Simulation summary

LAK gives a free-standing 2D crystal of In3Ga3S3TeSe2 (remark: doubtful: it includes the strain energy of another functional's geometry) a mixing enthalpy ΔH_mix with respect to InGaSSe and InGaSTe in the same 2D structure of -2.832 meV/atom.
DFT (PBEsol) predicts that a free-standing 2D crystal of In3Ga3S3Te2Se (remark: doubtful: the cell and its end members may not have kept one structure) has a mixing enthalpy ΔH_mix with respect to InGaSSe and InGaSTe in the same 2D structure of -3.267 meV/atom.